First-principles data

Cu3Au-type PtCu₃, (111) facet, 8.6-Å-thick slab
functional: DFT (PBE)
average DOS within approximately ±0.2 eV of the Fermi level: 0.377 states/eV per atom

ordered PtGe₀.₅Si₀.₅ in Pmc2₁, #26
functional: DFT (r2SCAN)
average DOS within approximately ±0.2 eV of the Fermi level: 0.223 states/eV per atom

FeCoB2 in Pmn21, (100) surface, 6.0 Å film
functional: DFT (PBEsol)
average DOS within approximately ±0.2 eV of the Fermi level: 0.641 states/eV per atom
spin polarisation of the electronic states near the Fermi level: -60.99 %
largest atomic spin magnetic moment: 1.699 μ_B

Ru₃Co₄ in C2/m, #12
functional: DFT (LDA)
average DOS within approximately ±0.2 eV of the Fermi level: 1.331 states/eV per atom

1T-CrTe₂
functional: revPBE
average DOS within approximately ±0.2 eV of the Fermi level: 0.485 states/eV per atom
⟨vF⟩: 5.417 10⁵ m/s
spin polarisation of the electronic states near the Fermi level: 46.50 %
largest atomic spin magnetic moment: 2.715 μ_B

MnP in Pnma, (100) surface, 10.3 Å film
functional: RPBE
average DOS within approximately ±0.2 eV of the Fermi level: 0.702 states/eV per atom
spin polarisation of the electronic states near the Fermi level: -16.20 %
largest atomic spin magnetic moment: 2.229 μ_B

Mn₂Fe₂Co in Cm, #8, (010) facet, 3.6-Å-thick slab
functional: DFT (PBEsol)
remark: doubtful
average DOS within approximately ±0.2 eV of the Fermi level: 1.206 states/eV per atom
spin polarisation of the electronic states near the Fermi level: -24.27 %
largest atomic spin magnetic moment: 3.403 μ_B

MnSe in Fm-3m, #225
functional: DFT (PBE)
average DOS within approximately ±0.2 eV of the Fermi level: 0.639 states/eV per atom
⟨vF⟩: 5.826 10⁵ m/s
spin polarisation of the electronic states near the Fermi level: -28.80 %
largest atomic spin magnetic moment: 3.769 μ_B